Computed values

According to DFT-r2SCAN, AlIrTi2 (F-43m) has a states at the Fermi level of 0.55 per eV per atom.

At the r2SCAN+rVV10 level, LaCu2Sb2O4Te2 (I4/mmm) shows a states at the Fermi level per eV per atom of its element (Te 5s) of 0.016 and a states at the Fermi level per eV per atom of its element (Te 5p) of 0.55.